* Mg4 Se3 Te1 (No. 8), (001) biaxial strain, ε∥ = +3%, ε⊥ = 0: DFT-PBEsol theoretical energy gap 1.83 eV
* LuOs3B2 (P6/mmm), +1.6% biaxial strain in the (10-10) plane: DFT-PBE DOS within ~0.2 eV of EF 0.554 states/eV per atom, strain-induced change in total energy 8.773 meV atom⁻¹, average in-plane stress (tensile positive) 6.382 GPa
* MoFe3B3 (Cmcm): DFT-PBE max. atomic spin moment ms 1.800 Bohr magnetons
* LaAu3Al7 (R-3c): DFT-PBE volume 18.8 Å3/atom
* Gd1 Na1 O2 (No. 141): PBEsol+U theoretical energy gap 3.59 eV
* SiSn (Imm2): PET-OMAD-S (machine-learned potential) Debye temperature ΘD from the average sound velocity 255.9 K
* C1 Hf5 N5 Nb1 (No. 156): DFT-r2SCAN DOS within ~0.4 eV of EF 0.291 states/eV per atom
* InAuS3 (Cc), -0.75% biaxial strain in the (001) plane: HSE06@PBE theoretical energy gap 2.01 eV